Task: estimate the HSE result for Si-site Hf near the boundary between SiO₂ and polar-face 4H-SiC (2.5 Å into the amorphous SiO2 from interface 2, the C face, (000-1), of 4H-SiC against SiO2, at a site bonded to 1 C + 3 O) (remark: one site in one model; a metastable level; includes a wider rearrangement of the stack; its rebonding leaves an atom further out short of a bond; this method missed its lab check).
Answer: transition level above valence band of amorphous SiO2 (0/-1) 3.58 eV and transition level below conduction band of amorphous SiO2 (0/-1) 3.89 eV